Simulation summary

P-6m2 MoP(0001) on P43212 SiO2(100) by r2SCAN+rVV10 with HSE06 band edges (remark: this method failed a lab check: a barrier's change between two metals on one substrate) → Schottky barrier Φn 3.10 eV, Schottky barrier Φp 4.49 eV